Simulation summary

When Al2FeTa3C [Fd-3m, #227] is calculated with r2SCAN meta-GGA, the Neel temperature is 250 K.

When TiAuAl [P63/mmc] is calculated with r2SCAN meta-GGA, the Neel temperature is 108 K, the max. magnon speed is 43 km s⁻¹ and the slowest spin-wave velocity vsw is 20 km s⁻¹.

When Mn2LaGeN [Cmcm, #63] is calculated with r2SCAN meta-GGA, the Neel temperature is 306 K, the mean-field estimate of the ordering temperature is 927 K, the bandwidth of the spin-wave dispersion is 147 meV, the max. magnon speed is 60 km s⁻¹ and the slowest spin-wave velocity vsw is 17 km s⁻¹.

When NbCrGaC [P-3m1] is calculated with r2SCAN meta-GGA, the Neel temperature is 675 K, the mean-field estimate of the ordering temperature is 1010 K, the θCW is -117 K, the bandwidth of the spin-wave dispersion is 363 meV and the max. magnon speed is 49 km s⁻¹.

We ran r2SCAN+U on EuLu2Se4 [Pnma] and found that its Neel temperature is 5.8 K, its mean-field estimate of the ordering temperature is 10 K, its θCW is 5.7 K, its bandwidth of the spin-wave dispersion is 1.3 meV, its max. magnon speed is 0.21 km s⁻¹ and its slowest spin-wave velocity vsw is 0.09 km s⁻¹.

When KYCu2O4 [P4/mmm] is calculated with r2SCAN meta-GGA, the Neel temperature is 214 K and the slowest spin-wave velocity vsw is 17 km s⁻¹.

We ran r2SCAN+U on Tl3Eu [Pm-3m, #221] and found that its Neel temperature is 28 K, its mean-field estimate of the ordering temperature is 39 K and its θCW is -30 K. In the lab, Tl3Eu (phase not stated) shows a Néel temperature of 6.5 K (in 6.5 kOe field, magnetic measurements).

When bilayer iridate Ir2Sr3O7 [I4/mmm, #139] is calculated with r2SCAN meta-GGA, the Neel temperature is 136 K. When Ir2Sr3O7 (Ccce) is measured, the Néel temperature is 285 K.